DFT (r2SCAN) gives Cd2Hg3ZnS6 in Cm (at 4 GPa) a longest distance from Cd to its first shell of neighbours of 2.522 Å and a change in volume of -5.587 %.
DFT (r2SCAN) gives BaEuCu₂Se₂F₂ in P4mm a reflectance at 589 nm of 20.35 %, a refractive index at 589 nm of 2.623, an extinction coefficient at 589 nm of 0.216, a refractive index at 193 nm of 2.566 and an extinction coefficient at 193 nm of 0.891.
PET-MAD-S 1.6 (machine-learned potential) gives SrAu₂SiS₄ in I222 a lowest optical phonon at the zone centre (negative if imaginary) of 36.14 cm⁻¹.
SCAN predicts that TiGa₃ in Pm3̄m has a density of states within about 0.2 eV of the Fermi level of 0.526 states/eV per atom and a mean Fermi velocity of 5.923 10⁵ m/s.
WC gives BaTaO₃ in Pm3̄m a theoretical band gap of 0.00 eV.
DFT (PBEsol) predicts that Cs₂SH₂Br₄ in I4/mmm (remark: doubtful: two programs disagree under PBEsol) has a hole mass (harmonic mean over directions) of 2.172 m_e.
DFT (PBEsol) gives SiI4 in I-43m a theoretical band gap of 2.30 eV.
PET-OMat-S (machine-learned potential) gives Mn₂Fe₃Ge in P6₃/mmc a lowest optical phonon at the zone centre (negative if imaginary) of 70.43 cm⁻¹.
PET-OMat-S (machine-learned potential) gives Ba₄SnGeBi₄ in Cm (-1.2% biaxial strain in the (010) plane) an energy relative to the unstrained cell of 1.577 meV/atom and a mean in-plane stress, positive in tension of -0.544 GPa.
vdW-DF predicts that Ba₂AuSe₂Br in R3̄m (remark: doubtful: it includes the strain energy of another functional's geometry) has a formation energy of -1.65 eV/atom.
DFT (r2SCAN) predicts that PuIn₂ in Fd3̄m has a bulk modulus of 60 GPa.
PET-OMAD-S (machine-learned potential) predicts that Ta₇Ag₆ in R3̄m has a formation energy of 0.36 eV/atom.
DFT (PBEsol) gives CsCl-type plutonium monosulfide (remark: without LO-TO splitting) a highest zone-center phonon of 176 cm-1.
OFR2 predicts that HgCu7 in Fm-3m has a formation energy of 0.10 eV/atom.
DFT (PBEsol) predicts that Sc₅Hf₃As₈ in R3̄m has a density of states within about 0.4 eV of the Fermi level of 0.332 states/eV per atom.
hybrid DFT (HSE06) predicts that WMo₅N₃ in P3m1 (+1% biaxial strain in the (0001) plane) has a volume of 11.9 Å³/atom.